With DFT-r2SCAN, we obtain for YNi4Au8 in I4/mmm an average net Bader charge per Y atom of 1.96 e, an average net Bader charge per Ni atom of 0.24 e and an average net Bader charge per Au atom of -0.37 e. Calculations on Y$_2$Zr$_3$Ge$_4$ in P2$_1$/c, #14 with DFT-r2SCAN yield an average net Bader charge per Y atom of 1.58 e, an average net Bader charge per Zr atom of 1.26 e and an average net Bader charge per Ge atom of -1.73 e. Calculations on NaScF$_4$ in P3$_1$, #144 with DFT-r2SCAN yield an average net Bader charge per Na atom of 0.92 e, an average net Bader charge per Sc atom of 2.26 e and an average net Bader charge per F atom of -0.80 e. With r²SCAN+U, we obtain for CaW$_2$O$_6$ in P1, #1 an average net Bader charge per Ca atom of 1.62 e, an average net Bader charge per W atom of 2.90 e and an average net Bader charge per O atom of -1.24 e. With DFT-r2SCAN, we obtain for CoMnTe in F$\bar{4}$3m, #216 an average net Bader charge per Co atom of -0.39 e, an average net Bader charge per Mn atom of 0.76 e and an average net Bader charge per Te atom of -0.37 e. With DFT-r2SCAN, we obtain for SrEu(CN$_2$)I$_2$ in Cm, #8 an average net Bader charge per Sr atom of 1.59 e, an average net Bader charge per Eu atom of 1.55 e, an average net Bader charge per C atom of 1.70 e, an average net Bader charge per N atom of -1.66 e and an average net Bader charge per I atom of -0.76 e. With r²SCAN+U+rVV10, we obtain for HgMnF2 in R-3m an average net Bader charge per Hg atom of 0.02 e, an average net Bader charge per Mn atom of 1.64 e and an average net Bader charge per F atom of -0.83 e. With DFT-r2SCAN, we obtain for La$_6$InSi$_2$ in Immm, #71 an average net Bader charge per La atom of 0.86 e, an average net Bader charge per In atom of -1.96 e and an average net Bader charge per Si atom of -1.59 e. Calculations on Hf2NiP2 in P63/mmc with DFT-r2SCAN yield an average net Bader charge per Hf atom of 1.77 e, an average net Bader charge per Ni atom of -0.49 e and an average net Bader charge per P atom of -1.53 e. With r²SCAN+rVV10, we obtain for Cs$_3$Re$_3$S$_4$I$_4$ in Fm$\bar{3}$m, #225 an average net Bader charge per Cs atom of 0.84 e, an average net Bader charge per Re atom of 0.93 e, an average net Bader charge per S atom of -0.75 e and an average net Bader charge per I atom of -0.58 e. With DFT-r2SCAN, we obtain for Y$_3$Mg$_3$PtCuZn in P$\bar{6}$, #174 an average net Bader charge per Y atom of 1.55 e, an average net Bader charge per Mg atom of 1.28 e, an average net Bader charge per Pt atom of -3.15 e, an average net Bader charge per Cu atom of -3.05 e and an average net Bader charge per Zn atom of -2.29 e. Calculations on Ag$_2$SbCl$_8$ in C2/m, #12 with r²SCAN+rVV10 yield an average net Bader charge per Ag atom of 0.72 e, an average net Bader charge per Sb atom of 2.28 e and an average net Bader charge per Cl atom of -0.46 e. With r²SCAN+rVV10, we obtain for CaY$_5$Bi$_6$ in C2/m, #12 an average net Bader charge per Ca atom of 1.38 e, an average net Bader charge per Y atom of 1.70 e and an average net Bader charge per Bi atom of -1.65 e. With r²SCAN+rVV10, we obtain for Rb$_2$(OH)I in P2$_1$/m, #11 an average net Bader charge per Rb atom of 0.83 e, an average net Bader charge per O atom of -1.34 e, an average net Bader charge per H atom of 0.49 e and an average net Bader charge per I atom of -0.80 e. Calculations on Ti$_3$V in Cmcm, #63 with DFT-r2SCAN yield an average net Bader charge per Ti atom of 0.33 e and an average net Bader charge per V atom of -0.98 e. Calculations on Ba$_2$InWO$_6$ in I4/mmm, #139 with r²SCAN+U yield an average net Bader charge per Ba atom of 1.59 e, an average net Bader charge per In atom of 2.01 e, an average net Bader charge per W atom of 2.85 e and an average net Bader charge per O atom of -1.34 e.